{"compound": "Cs2PbSnICl5", "space_group": "Pmmm, no. 47", "method": "TPSS", "computed electronic band gap [eV]": 1.3}
{"compound": "NaInSe2", "space_group": "R-3m, no. 166", "system": "(11-20) face, thickness t = 7.9 Å", "method": "DFT-HSE06", "computed electronic band gap [eV]": 2.8}